SiH3SiH2 adsorbed on Si-terminated CoSi2(111) precovered with 16.1 Si per nm², 1.12 nm² cell; rev-vdW-DF2; shortest bond from adsorbate Si to surface Si: 2.36 Å; longest Si-H bond length within the adsorbate: 1.50 Å; Si-Si bond length within the adsorbate: 2.35 Å
SiHCl₂* on acac-precovered NiSi(111) (mixed Ni–Si termination, 1.9 acac ligands/nm²), 1.54 nm² cell, acac: acetylacetonate; rev-vdW-DF2; shortest bond from adsorbate Si to surface Si: 2.39 Å; Cl-Si bond length within the adsorbate: 2.10 Å; Si-H bond length within the adsorbate: 1.49 Å
SiF₂I adspecies on the Si-terminated (011) surface of PtSi (cell axes b < a < c); rev-vdW-DF2; shortest bond from adsorbate Si to surface Si: 2.34 Å; F-Si bond length within the adsorbate: 1.60 Å; Si-I bond length within the adsorbate: 2.47 Å
SiCl2 adsorbed on Si-terminated ZrSi2(021) (axes c < a < b); rev-vdW-DF2; shortest bond from adsorbate Si to surface Si: 2.40 Å; shortest bond from adsorbate Si to surface Zr: 3.29 Å; longest Cl-Si bond length within the adsorbate: 2.11 Å
SiHF₂ on the Mo/Si-terminated (110) surface of tetragonal MoSi₂; rev-vdW-DF2; shortest bond from adsorbate Si to surface Si: 2.34 Å; shortest bond from adsorbate Si to surface Mo: 2.51 Å; shortest bond from adsorbate H to surface Mo: 1.83 Å; F-Si bond length within the adsorbate: 1.61 Å; Si-H bond length within the adsorbate: 1.70 Å
SiH₃ on Si-terminated C54 TiSi₂(111) with preadsorbed N(CH₃)₂ (3.7 nm⁻²), surface cell area 1.36 nm²; rev-vdW-DF2; shortest bond from adsorbate Si to surface Si: 2.31 Å; shortest bond from adsorbate Si to surface Ti: 2.77 Å; shortest bond from adsorbate H to surface Ti: 1.91 Å; longest Si-H bond length within the adsorbate: 1.61 Å
SiBr3 adsorbed on Si-terminated tetragonal WSi2(112); rev-vdW-DF2; shortest bond from adsorbate Si to surface Si: 2.34 Å; longest Br-Si bond length within the adsorbate: 2.25 Å
SiOCH₃ on Si-terminated TaSi₂(101̄2); rev-vdW-DF2; shortest bond from adsorbate Si to surface Si: 2.41 Å; shortest bond from adsorbate Si to surface Ta: 2.65 Å; C-H bond length within the adsorbate: 1.10 Å; C-O bond length within the adsorbate: 1.43 Å; O-Si bond length within the adsorbate: 1.65 Å
SiI₃N(C(CH₃)(NCH(CH₃)₂))(CH(CH₃)₂)(ad) on the (100) face of CoSi ending in a mixed Co–Si layer; rev-vdW-DF2 (remark: an adsorbate has partly split; a lower, chelated state may have been missed); shortest bond from adsorbate Si to surface Si: 2.67 Å; shortest bond from adsorbate I to surface Co: 2.53 Å; longest C-C bond length within the adsorbate: 1.53 Å; longest C-N bond length within the adsorbate: 1.49 Å; N-Si bond length within the adsorbate: 1.76 Å; longest Si-I bond length within the adsorbate: 3.07 Å
Si₂Cl₆ on an unpassivated Si(100) wafer surface, p(2×2) with buckled dimers, adsorbed without dissociation, 0.85/nm²; r²SCAN+rVV10 (remark: at best metastable, as a reacted form is lower in r2SCAN+rVV10); shortest bond from adsorbate Si to surface Si: 2.35 Å; shortest bond from adsorbate Cl to surface Si: 2.24 Å; largest change in Si-Cl bond length on adsorption: 0.304 Å; largest change in Si-Si bond length on adsorption: 0.145 Å
SiFI on Si-terminated Mo₃Si(110); rev-vdW-DF2; shortest bond from adsorbate Si to surface Si: 2.38 Å; shortest bond from adsorbate Si to surface Mo: 2.44 Å; shortest bond from adsorbate I to surface Mo: 2.97 Å; F-Si bond length within the adsorbate: 1.62 Å; Si-I bond length within the adsorbate: 2.61 Å
cyclo[CH(Si)CHCHCHCH] adsorbed on Sc/Si-terminated ScSi(010) (axes c < a < b); rev-vdW-DF2 (remark: some starts fell apart, so it may be short-lived); shortest bond from adsorbate Si to surface Si: 2.33 Å; shortest bond from adsorbate Si to surface Sc: 2.72 Å; shortest bond from adsorbate C to surface Sc: 2.80 Å; Si-C bond length within the adsorbate: 2.01 Å; longest C-C bond length within the adsorbate: 1.48 Å
SiH₂CH₃ bound to the Si-terminated (210) face of TiSi (unit cell with b < c < a); rev-vdW-DF2; shortest bond from adsorbate Si to surface Si: 2.34 Å; shortest bond from adsorbate Si to surface Ti: 2.63 Å; shortest bond from adsorbate H to surface Ti: 1.93 Å; C-H bond length within the adsorbate: 1.10 Å; C-Si bond length within the adsorbate: 1.88 Å; longest Si-H bond length within the adsorbate: 1.59 Å
SiI on Si-terminated NiSi₂(111); rev-vdW-DF2; shortest bond from adsorbate Si to surface Si: 2.44 Å; shortest bond from adsorbate Si to surface Ni: 2.50 Å; shortest bond from adsorbate I to surface Si: 2.79 Å; Si-I bond length within the adsorbate: 2.71 Å
SiCl on Si/Ru(0001) at an Si precoverage of 15.7 atoms/nm², surface cell area 1.02 nm²; rev-vdW-DF2 (remark: the layer is metastable); shortest bond from adsorbate Si to surface Si: 2.33 Å; Si-Cl bond length within the adsorbate: 2.06 Å
SiCl adsorbed on Si-terminated NbSi2(10-12); rev-vdW-DF2; shortest bond from adsorbate Si to surface Si: 2.40 Å; shortest bond from adsorbate Si to surface Nb: 2.66 Å; Si-Cl bond length within the adsorbate: 2.08 Å